Computed values

[Boltzmann equation in PET-OMat, on a structure that the potential relaxed and DFT didn't] F9Ir2Pd in P321, temperature: 300 (remark: without scattering by electrons or spins): lattice thermal conductivity along b at 300 K by the Boltzmann equation in a learned potential = 1.84 W/(m K), lattice thermal conductivity along c at 300 K by the Boltzmann equation in a learned potential = 3.04 W/(m K)
[Boltzmann equation in PET-OMat, on a structure that the potential relaxed and DFT didn't] α-MnMoO4 in C2/m, temperature: 300 (remark: without scattering by spins): lattice thermal conductivity along b at 300 K by the Boltzmann equation in a learned potential = 1.15 W/(m K), lattice thermal conductivity along c at 300 K by the Boltzmann equation in a learned potential = 1.23 W/(m K)
[Boltzmann equation in PET-OMat, on a structure that the potential relaxed and DFT didn't] As2FeO6 in P-31m, temperature: 300 (remark: without scattering by spins): lattice thermal conductivity along b at 300 K by the Boltzmann equation in a learned potential = 16.25 W/(m K), lattice thermal conductivity along c at 300 K by the Boltzmann equation in a learned potential = 7.44 W/(m K)
[Boltzmann equation in PET-MAD, on a structure that the potential relaxed and DFT didn't] Y2GaSe in Cmcm, temperature: 300, grain: 20 (remark: without scattering by electrons; metallic, and in good metals electrons carry most of the heat; the lattice part leaves out scattering by electrons, so may be too high): lattice thermal conductivity along b at 300 K by the Boltzmann equation in a learned potential = 4.21 W/(m K), lattice thermal conductivity along c at 300 K by the Boltzmann equation in a learned potential = 10.96 W/(m K), mean lattice thermal conductivity in grains of 20 nm at 300 K by the Boltzmann equation in a learned potential = 3.88 W/(m K)
[Boltzmann equation in PET-OMat, on a structure that the potential relaxed and DFT didn't] EuO4Y2 in Fd-3m, temperature: 300, grain: 20 (remark: without scattering by spins): lattice thermal conductivity along b at 300 K by the Boltzmann equation in a learned potential = 8.13 W/(m K), lattice thermal conductivity along c at 300 K by the Boltzmann equation in a learned potential = 8.13 W/(m K), mean lattice thermal conductivity in grains of 20 nm at 300 K by the Boltzmann equation in a learned potential = 3.14 W/(m K)
[Boltzmann equation in PET-MAD, on a structure that the potential relaxed and DFT didn't] AsSc3Te3 in P2_1/m, temperature: 300, grain: 20 (remark: without scattering by electrons): lattice thermal conductivity along b at 300 K by the Boltzmann equation in a learned potential = 5.17 W/(m K), lattice thermal conductivity along c at 300 K by the Boltzmann equation in a learned potential = 3.28 W/(m K), mean lattice thermal conductivity in grains of 20 nm at 300 K by the Boltzmann equation in a learned potential = 1.43 W/(m K)
[Boltzmann equation in PET-OMat, on a structure that the potential relaxed and DFT didn't] Al3CrMg2S8 in R-3m, temperature: 300 (remark: without scattering by spins): lattice thermal conductivity along b at 300 K by the Boltzmann equation in a learned potential = 9.26 W/(m K), lattice thermal conductivity along c at 300 K by the Boltzmann equation in a learned potential = 12.44 W/(m K)
[Boltzmann equation in PET-OMat, on a structure that the potential relaxed and DFT didn't] Ba5Pa3O12 in P-62m, temperature: 300, grain: 20 (remark: without scattering by electrons or spins; metallic, and in good metals electrons carry most of the heat; the lattice part leaves out scattering by electrons, so may be too high): lattice thermal conductivity along b at 300 K by the Boltzmann equation in a learned potential = 1.63 W/(m K), lattice thermal conductivity along c at 300 K by the Boltzmann equation in a learned potential = 4.57 W/(m K), mean lattice thermal conductivity in grains of 20 nm at 300 K by the Boltzmann equation in a learned potential = 1.52 W/(m K)
[Boltzmann equation in PET-OMat, on a structure that the potential relaxed and DFT didn't] O4SnV in Cmmm, temperature: 300 (remark: without scattering by spins): lattice thermal conductivity along b at 300 K by the Boltzmann equation in a learned potential = 17.84 W/(m K), lattice thermal conductivity along c at 300 K by the Boltzmann equation in a learned potential = 25.12 W/(m K)
[Boltzmann equation in PET-OMat, on a structure that the potential relaxed and DFT didn't] B2FeO4 in P-1, temperature: 300 (remark: without scattering by spins): lattice thermal conductivity along b at 300 K by the Boltzmann equation in a learned potential = 9.51 W/(m K), lattice thermal conductivity along c at 300 K by the Boltzmann equation in a learned potential = 14.57 W/(m K)